- ZnScInO4 [Imma]: r2SCAN C44 81.0 GPa, C55 77.5 GPa, C66 53.9 GPa
- BaGa6Mg2 [Immm]: r2SCAN width of the photon-energy range with hyperbolic dispersion 0.00 eV, interband ε_2 averaged over 800–2500 nm 27
- CsBeCrS3 [Cmcm]: r2SCAN splitting between the top valence band and the next same-spin band 0.01 eV
- Ba2YbSeO6 [Fm-3m]: r2SCAN E_above_hull 101 meV atom⁻¹, crystal binding energy relative to isolated atoms 4.97 eV/atom, ρ_calc 7.31 g/cm^3, formation energy per atom including spin-orbit coupling -2.415 eV/atom